Crystal	System	Theory	Mean Bader charge (added F bonded to 1 Si) [e]	Mean F-Si bond length (added F bonded to 1 Si) [Å]
α-quartz SiO2(10-10) with 7.6 vicinal silanols per nm², after adsorbing 6.1 HF per nm²	surface unit cell of 1.31 nm²	r2SCAN+rVV10	-0.87	1.579